DFT results

compound, space group, functional, density of states within about 0.2 eV of the Fermi level [states/eV per atom]
tetragonal Zn₄AgBa₅, No. 123, DFT (LDA), 0.786